First-principles data

formula, case, functional, remark, result
methylated a-SiO₂ (SiOCH model) with 2.8 Si-CH₃ and 1.4 OH per nm², "reaction O-H* + MoOF4 → O-MoOF3* + HF, 1.45 nm² cell, gas at 10 Pa", transition-state theory on ωB97M-V//r²SCAN+rVV10, r2SCAN+rVV10 missed its lab check on sticking probabilities; one patch of a glass that a learned potential made; the slab may have a lower form, "Arrhenius activation energy of the reaction from the adsorbed state at 250 °C 0.85 eV; log10 k_fwd (k_fwd in s⁻¹, adsorbed reactant) at 250 °C 4.3; log10(k_rev/s⁻¹) at 250 °C 7.7; log10 of the reaction probability per surface collision at 250 °C -5.2"
non-crystalline Si₃N₄ with 4.3 surface NH₂ and 4.3 surface NH per square nanometer, "reaction N-H* + MoO2Br2 → N-MoO2Br* + HBr at a full inhibitor layer of acetic acid (bound by AcOH + NH2* → C2H3O2* + NH3; 4.3 per nm²), 1.16 nm² cell, gas at 10 Pa", transition-state theory on rev-vdW-DF2//r²SCAN+rVV10, not checked against measurements; its edge-sharing tetrahedra may be unusually reactive; one patch of a glass that a learned potential made; the slab has a lower form; with estimated vibrations, "Arrhenius activation energy of the reaction from the adsorbed state at 400 °C 1.45 eV; log10 k_fwd (k_fwd in s⁻¹, adsorbed reactant) at 400 °C 2.4; log10(k_rev/s⁻¹) at 400 °C 9.9; log10 of the reaction probability per surface collision at 400 °C -9.7"